Task: estimate the DFT-PBE result for rhombohedral lithium hexachloroniobate [R$\bar{3}$, #148].
Answer: average volume per atom 24.9 Å³ per atom

Task: estimate the r2SCAN+rVV10 result for orthorhombic Cr$_2$GeO$_4$F$_2$ [Pnma, #62] (remark: not the ground state).
Answer: effective mass of electrons 1.42 m_0